First-principles data

| formula | symmetry | theory | remark | ΔE_mix vs. P3m1 MgZn5O6 and P3m1 MgCd5O6 [meV atom⁻¹] |
|---|---|---|---|---|
| MgZn4CdO6 | P3m1 | PBE+D4 | doubtful: it includes the strain energy of another functional's geometry | 11.12 |